First-principles data

Compound & Symmetry & Method & Calculated band gap [eV] \\
\hline
Pb3(IO3)2F4 & C2/m & r2SCAN+rVV10 & 3.78 \\